Calculated properties

compound  symmetry  case  functional  result
Ba2O7V2  C2/m, No. 12  -  DFT (PBEsol)  reciprocal of the direction-averaged inverse hole effective mass 2.725 m_e
MgHfPd2  P63/mmc  Cu substituting for Pd, 1 in 16  HSE06 hybrid DFT  density of states within about 0.4 eV of the Fermi energy 0.493 states/eV per atom
Ca2O6SrTe  R-3, No. 148  H_O defect, 1 in 18  r2SCAN+D3(BJ)-ATM  net spin magnetization integrated over the cell 1 μ_B; largest local magnetic moment (spin contribution) 0.140 μ_B
chalcopyrite CdSb2Sn (110)  -  13.8 Å film  SCAN+rVV10  calculated bandgap 0.2 eV
CoPt3 (11-20)  R-3m, No. 166  8.2 Å film  r2SCAN+rVV10  calculated bandgap 0.0 eV
Rb2CdCl2Br2  I4/mmm  -  HSE06 hybrid DFT  formation enthalpy -1.7 eV atom⁻¹
Al3AsInP3  R3m, No. 160  -  vdW-DF3-opt1  calculated width of the largest electronic gap close to E_F 1.196 eV; calculated E_gap (HOMO-LUMO) 1.196 eV
BPtRh2Sc  P2/m, No. 10  Zn_Pt defect, 1 in 6  DFT-LDA  density of states within about 0.4 eV of the Fermi energy 0.255 states/eV per atom